formula & space group & method & remark & energy of mixing from Pb2GaNbO6 and Pb2GaVO6 in the P4/mmm structure [meV/atom] \\
\hline
Pb4Ga2NbVO12 & I4/mmm, No. 139 & PET-OMat-S (machine-learned potential) & doubtful: the cell and its end members may not have kept one structure & -2.095 \\